Computed values

Compound & Symmetry & Theory & Mean atomic volume [Å3/atom] \\
\hline
Ni₂PtMo & No. 139 & GGA-PBEsol & 12.7 \\
CuGdGe & No. 194 & r²SCAN & 19.6 \\